Calculated properties

harmonic transition-state theory on RPBE//rev-vdW-DF2 predicts that the reaction CH2CCH* + O* → CHCCH* + OH* on Mo(110) has a log10 of the forward reaction rate per site in s⁻¹ at unit coverages and 200 °C of -3.7, a log10 of the forward reaction rate per site in s⁻¹ at unit coverages and 300 °C of -0.8, a log10 of the forward reaction rate per site in s⁻¹ at unit coverages and 400 °C of 1.3 and a log10 of the reverse rate coefficient in s⁻¹ per surface site at 300 °C, for unit coverages of the reacting species of 7.3. harmonic transition-state theory on optB88-vdW//rev-vdW-DF2 gives the reaction SiN(C(CH3)(NCH3))(CH3)* → Me-amd* + Si* on Ru/Si-terminated CsCl-type RuSi(110) (Me-amd: N,N'-dimethylacetamidinate) (remark: the same calculation in rev-vdW-DF2 missed its lab check on barriers; the barrier may be far too high, as the path may not begin at the reactant's lowest pose) a log10(k1/s⁻¹), forward step, T = 200 °C of 8.7, a log10(k1/s⁻¹), forward step, T = 300 °C of 9.4, a log10(k1/s⁻¹), forward step, T = 400 °C of 9.8 and a log10 of the reverse rate coefficient in s⁻¹ per surface site at 300 °C, for unit coverages of the reacting species of 10.9. harmonic transition-state theory on r2SCAN+rVV10//rev-vdW-DF2 gives the surface reaction CO(ads) → C(ads) + O(ads) on Ru(101̄5) with CO preadsorbed at a coverage of 8.9 nm⁻² (1.35 nm² cell) (remark: the same calculation in rev-vdW-DF2 missed its lab check on clean surfaces' barriers; the layer rearranges into a higher form than its reference, and a lower one may exist; the search may have missed a lower arrangement of the layer) a log10(k1/s⁻¹), forward step, T = 200 °C of 0.2, a log10(k1/s⁻¹), forward step, T = 300 °C of 2.4, a log10(k1/s⁻¹), forward step, T = 400 °C of 4.0 and a log10 of the reverse rate coefficient in s⁻¹ per surface site at 300 °C, for unit coverages of the reacting species of 3.5. harmonic transition-state theory on r2SCAN+rVV10//rev-vdW-DF2 gives the formation of Mo(NH₂)(OH)* and H* from Mo(NH₃)(OH)* on the Mo/N-terminated β-Mo₂N(001) slab (remark: the same calculation in rev-vdW-DF2 missed its lab check on barriers) a log10(k1/s⁻¹), forward step, T = 200 °C of 7.2, a log10(k1/s⁻¹), forward step, T = 300 °C of 8.1 and a log10(k1/s⁻¹), forward step, T = 400 °C of 8.8. harmonic transition-state theory on r2SCAN+rVV10//rev-vdW-DF2 gives *CHCHO → *C₂H₂ + *O over Ir(111) (remark: the same calculation in rev-vdW-DF2 missed its lab check on barriers) a log10(k1/s⁻¹), forward step, T = 200 °C of -2.1, a log10(k1/s⁻¹), forward step, T = 300 °C of 0.5, a log10(k1/s⁻¹), forward step, T = 400 °C of 2.4 and a log10 of the reverse rate coefficient in s⁻¹ per surface site at 300 °C, for unit coverages of the reacting species of -1.0. harmonic transition-state theory on RPBE//rev-vdW-DF2 predicts that the reaction AlH2(Cp)* → AlH2* + (Cp)* on Al-terminated RuAl(100) has a log10(k1/s⁻¹), forward step, T = 200 °C of 5.0, a log10(k1/s⁻¹), forward step, T = 300 °C of 6.4, a log10(k1/s⁻¹), forward step, T = 400 °C of 7.3, a log10 of the reverse rate coefficient in s⁻¹ per surface site at 300 °C, for unit coverages of the reacting species of 6.6 and a log10 of the reactive sticking coefficient at 300 °C of 0.0. harmonic transition-state theory on rev-vdW-DF2 gives *C₂H₅ → *CH₃CH + *H on the Al/Sc-terminated Al₃Sc(111) facet (remark: this method missed its lab check on barriers) a log10(k1/s⁻¹), forward step, T = 200 °C of 4.8, a log10(k1/s⁻¹), forward step, T = 300 °C of 6.2, a log10(k1/s⁻¹), forward step, T = 400 °C of 7.3 and a log10 of the reverse rate coefficient in s⁻¹ per surface site at 300 °C, for unit coverages of the reacting species of 2.4. harmonic transition-state theory on optB88-vdW//rev-vdW-DF2 gives the reaction SiCl3N(CH3)2* → N(CH3)2* + SiCl3* on Si-terminated Mo5Si3(110) (remark: the same calculation in rev-vdW-DF2 missed its lab check on barriers; only an estimate, as no saddle converged; further bonds break past the saddle) a log10(k1/s⁻¹), forward step, T = 200 °C of 4.4, a log10(k1/s⁻¹), forward step, T = 300 °C of 5.6, a log10(k1/s⁻¹), forward step, T = 400 °C of 6.4, a log10 of the reverse rate coefficient in s⁻¹ per surface site at 300 °C, for unit coverages of the reacting species of -4.2 and a log10 of the reactive sticking coefficient at 300 °C of -6.0. harmonic transition-state theory on optB88-vdW//rev-vdW-DF2 gives the reaction Al(CH3)(Cp)* → Al(Cp)* + CH3* on Al-terminated Al3Ti(110) (remark: the same calculation in rev-vdW-DF2 missed its lab check on barriers) a log10(k1/s⁻¹), forward step, T = 200 °C of 11.6, a log10(k1/s⁻¹), forward step, T = 300 °C of 11.8, a log10(k1/s⁻¹), forward step, T = 400 °C of 11.9 and a log10 of the reverse rate coefficient in s⁻¹ per surface site at 300 °C, for unit coverages of the reacting species of 11.2. harmonic transition-state theory on optB88-vdW//rev-vdW-DF2 predicts that the reaction CuO(cod)* → Cu(cod)* + O* on Cu(111) (cod: 1,5-cyclooctadiene) (remark: the same calculation in rev-vdW-DF2 missed its lab check on barriers; the saddle has no imaginary mode on a rigid slab) has a log10(k1/s⁻¹), forward step, T = 200 °C of 11.3, a log10(k1/s⁻¹), forward step, T = 300 °C of 11.6, a log10(k1/s⁻¹), forward step, T = 400 °C of 11.7 and a log10 of the reverse rate coefficient in s⁻¹ per surface site at 300 °C, for unit coverages of the reacting species of 13.0. harmonic transition-state theory on rev-vdW-DF2 gives the reaction Ti(N(CH3)2)2Cl2* + AlH3* → Ti(N(CH3)2)2Cl* + AlH3Cl* on Al-terminated γ-TiAl(110) (remark: this method missed its lab check on barriers; further bonds break past the saddle) a log10 of the forward reaction rate per site in s⁻¹ at unit coverages and 200 °C of 2.7, a log10 of the forward reaction rate per site in s⁻¹ at unit coverages and 300 °C of 4.5 and a log10 of the forward reaction rate per site in s⁻¹ at unit coverages and 400 °C of 5.7. harmonic transition-state theory on r2SCAN+rVV10//rev-vdW-DF2 gives the reaction Co(CO)3(NO)* → Co(CO)3* + NO* on Co(0001) (remark: the same calculation in rev-vdW-DF2 missed its lab check on barriers; a ligand is bound by another atom than usual; it probably has a faster way to split) a log10(k1/s⁻¹), forward step, T = 200 °C of 11.3, a log10(k1/s⁻¹), forward step, T = 300 °C of 11.7, a log10(k1/s⁻¹), forward step, T = 400 °C of 12.0 and a log10 of the reverse rate coefficient in s⁻¹ per surface site at 300 °C, for unit coverages of the reacting species of 7.8. harmonic transition-state theory on optB88-vdW//rev-vdW-DF2 gives *SiFCH₃ → *SiCH₃ + *F over W(110) (remark: the same calculation in rev-vdW-DF2 missed its lab check on barriers) a log10(k1/s⁻¹), forward step, T = 200 °C of 11.9, a log10(k1/s⁻¹), forward step, T = 300 °C of 12.0, a log10(k1/s⁻¹), forward step, T = 400 °C of 12.1 and a log10 of the reverse rate coefficient in s⁻¹ per surface site at 300 °C, for unit coverages of the reacting species of 7.3. harmonic transition-state theory on r2SCAN+rVV10//rev-vdW-DF2 gives the reaction SiHCl* → SiH* + Cl* on Si-terminated C54-TiSi2(111) (remark: the same calculation in rev-vdW-DF2 missed its lab check on barriers; no saddle, as the path falls straight to the products) a log10(k1/s⁻¹), forward step, T = 200 °C of 5.3, a log10(k1/s⁻¹), forward step, T = 300 °C of 6.5, a log10(k1/s⁻¹), forward step, T = 400 °C of 7.4 and a log10 of the reverse rate coefficient in s⁻¹ per surface site at 300 °C, for unit coverages of the reacting species of 8.8. harmonic transition-state theory on rev-vdW-DF2 gives *SiCl₂I₂ → *SiCl₂I + *I on the Ni/Si-terminated NiSi(111) facet (remark: this method missed its lab check on barriers) a log10(k1/s⁻¹), forward step, T = 200 °C of 12.0, a log10(k1/s⁻¹), forward step, T = 300 °C of 12.1, a log10(k1/s⁻¹), forward step, T = 400 °C of 12.3, a log10 of the reverse rate coefficient in s⁻¹ per surface site at 300 °C, for unit coverages of the reacting species of -3.7 and a log10 of the reactive sticking coefficient at 300 °C of -0.1. harmonic transition-state theory on optB88-vdW//rev-vdW-DF2 predicts that the reaction Zn(Me-amd)* → Zn* + Me-amd* on Rh(111) (Me-amd: N,N'-dimethylacetamidinate) (remark: the same calculation in rev-vdW-DF2 missed its lab check on barriers) has a log10(k1/s⁻¹), forward step, T = 200 °C of 12.6, a log10(k1/s⁻¹), forward step, T = 300 °C of 12.6, a log10(k1/s⁻¹), forward step, T = 400 °C of 12.6 and a log10 of the reverse rate coefficient in s⁻¹ per surface site at 300 °C, for unit coverages of the reacting species of 9.6. harmonic transition-state theory on RPBE//rev-vdW-DF2 gives *Ti(NH)F₂ → *TiNF₂ + *H on the N/Ti-terminated TiN(100) facet a log10(k1/s⁻¹), forward step, T = 200 °C of -2.4, a log10(k1/s⁻¹), forward step, T = 300 °C of 0.1, a log10(k1/s⁻¹), forward step, T = 400 °C of 1.8 and a log10 of the reverse rate coefficient in s⁻¹ per surface site at 300 °C, for unit coverages of the reacting species of 7.6. harmonic transition-state theory on optB88-vdW//rev-vdW-DF2 predicts that splitting of chemisorbed CH₃NH into adsorbed CH₃N and a hydrogen adatom on Si-terminated MoSi₂(112) with the tetragonal structure (remark: the same calculation in rev-vdW-DF2 missed its lab check on barriers) has a log10(k1/s⁻¹), forward step, T = 200 °C of -3.7, a log10(k1/s⁻¹), forward step, T = 300 °C of -1.0, a log10(k1/s⁻¹), forward step, T = 400 °C of 1.0 and a log10 of the reverse rate coefficient in s⁻¹ per surface site at 300 °C, for unit coverages of the reacting species of -2.0. harmonic transition-state theory on RPBE//rev-vdW-DF2 gives the conversion of adsorbed Al(CH₃)₃F and adsorbed RhF₅ into adsorbed Al(CH₃)₂F and adsorbed Rh(CH₃)F₅ on Al/Rh-terminated RhAl(110) (remark: only an estimate, as no saddle converged; further bonds break past the saddle) a log10 of the forward reaction rate per site in s⁻¹ at unit coverages and 200 °C of -5.8, a log10 of the forward reaction rate per site in s⁻¹ at unit coverages and 300 °C of -2.5, a log10 of the forward reaction rate per site in s⁻¹ at unit coverages and 400 °C of -0.2 and a log10 of the reverse rate coefficient in s⁻¹ per surface site at 300 °C, for unit coverages of the reacting species of 2.2. harmonic transition-state theory on RPBE//rev-vdW-DF2 predicts that the reaction CCCCC* → CCCC* + C* on Al-terminated Al3Ta(110) has a log10(k1/s⁻¹), forward step, T = 200 °C of -3.7, a log10(k1/s⁻¹), forward step, T = 300 °C of -0.9, a log10(k1/s⁻¹), forward step, T = 400 °C of 1.1 and a log10 of the reverse rate coefficient in s⁻¹ per surface site at 300 °C, for unit coverages of the reacting species of 8.9. harmonic transition-state theory on RPBE//rev-vdW-DF2 gives the reaction Ta((CH3)3CN)(N(CH3)2)2* → Ta(N(CH3)2)2* + (CH3)3CN* on N-terminated ε-TaN(10-11) (remark: the saddle has no imaginary mode on a rigid slab) a log10(k1/s⁻¹), forward step, T = 200 °C of -0.1, a log10(k1/s⁻¹), forward step, T = 300 °C of 2.1, a log10(k1/s⁻¹), forward step, T = 400 °C of 3.6 and a log10 of the reverse rate coefficient in s⁻¹ per surface site at 300 °C, for unit coverages of the reacting species of -0.1. harmonic transition-state theory on r2SCAN+rVV10//rev-vdW-DF2 gives *Al(CH₃)₂F → *Al(CH₃)₂ + *F on the Al/Co-terminated CoAl(110) facet (remark: the same calculation in rev-vdW-DF2 missed its lab check on barriers; the slab's lower magnetic state isn't used) a log10(k1/s⁻¹), forward step, T = 200 °C of 9.4, a log10(k1/s⁻¹), forward step, T = 300 °C of 10.1, a log10(k1/s⁻¹), forward step, T = 400 °C of 10.6, a log10 of the reverse rate coefficient in s⁻¹ per surface site at 300 °C, for unit coverages of the reacting species of 11.9 and a log10 of the reactive sticking coefficient at 300 °C of 0.0. harmonic transition-state theory on rev-vdW-DF2 predicts that cyclo[CH₂CH₂CH₂CH₂CH]* + * → cyclo[CH₂CH₂CH₂CHCH]* + H* on NiAl(110) (Al/Ni-terminated) (remark: this method missed its lab check on barriers) has a log10(k1/s⁻¹), forward step, T = 200 °C of 7.5, a log10(k1/s⁻¹), forward step, T = 300 °C of 8.4, a log10(k1/s⁻¹), forward step, T = 400 °C of 9.1 and a log10 of the reverse rate coefficient in s⁻¹ per surface site at 300 °C, for unit coverages of the reacting species of 5.8. harmonic transition-state theory on RPBE//rev-vdW-DF2 gives *CH₃NC(CH₃)NCH → *CH₃NC(CH₃)NC + *H on the Co/Si-terminated CoSi(100) facet (remark: the saddle has no imaginary mode on a rigid slab; a much lower path may exist) a log10(k1/s⁻¹), forward step, T = 200 °C of 1.8, a log10(k1/s⁻¹), forward step, T = 300 °C of 3.7, a log10(k1/s⁻¹), forward step, T = 400 °C of 5.1 and a log10 of the reverse rate coefficient in s⁻¹ per surface site at 300 °C, for unit coverages of the reacting species of 6.7. harmonic transition-state theory on optB88-vdW//rev-vdW-DF2 predicts that the reaction cyclo[C(CCH3)CCHCHCH]* → cyclo[C(CCH2)CCHCHCH]* + H* on Si-terminated NiSi2(111) (remark: the same calculation in rev-vdW-DF2 missed its lab check on barriers) has a log10(k1/s⁻¹), forward step, T = 200 °C of 1.1, a log10(k1/s⁻¹), forward step, T = 300 °C of 3.1, a log10(k1/s⁻¹), forward step, T = 400 °C of 4.5 and a log10 of the reverse rate coefficient in s⁻¹ per surface site at 300 °C, for unit coverages of the reacting species of 6.3. harmonic transition-state theory on RPBE//rev-vdW-DF2 predicts that dissociation of adsorbed Si₂H₆ into adsorbed SiH₃SiH₂ and an adsorbed H atom on Si-terminated PtSi(011) (axes b < a < c) (remark: the reactant is unbound in this method, so this means little) has a log10(k1/s⁻¹), forward step, T = 200 °C of 9.5, a log10(k1/s⁻¹), forward step, T = 300 °C of 9.9 and a log10(k1/s⁻¹), forward step, T = 400 °C of 10.2. harmonic transition-state theory on optB88-vdW//rev-vdW-DF2 gives the reaction Ir(acac)(CO)2* + H* → Ir(CO)2* + Hacac* on Al/Ir-terminated IrAl(110) (Hacac: acetylacetone (enol), acac: acetylacetonate) (remark: the same calculation in rev-vdW-DF2 missed its lab check on barriers; the saddle is only one stage's, and another may be higher; DFT didn't follow the whole path) a log10 of the forward reaction rate per site in s⁻¹ at unit coverages and 200 °C of -2.9, a log10 of the forward reaction rate per site in s⁻¹ at unit coverages and 300 °C of -0.3, a log10 of the forward reaction rate per site in s⁻¹ at unit coverages and 400 °C of 1.5 and a log10 of the reverse rate coefficient in s⁻¹ per surface site at 300 °C, for unit coverages of the reacting species of 1.3. harmonic transition-state theory on optB88-vdW//rev-vdW-DF2 gives C6* chain formation from the C6* ring on silicon-terminated CoSi₂(111) (chain-C6: a chain of bare carbon atoms, ring-C6: a ring of bare carbon atoms) (remark: the same calculation in rev-vdW-DF2 missed its lab check on barriers) a log10(k1/s⁻¹), forward step, T = 200 °C of 7.5, a log10(k1/s⁻¹), forward step, T = 300 °C of 8.5 and a log10(k1/s⁻¹), forward step, T = 400 °C of 9.3.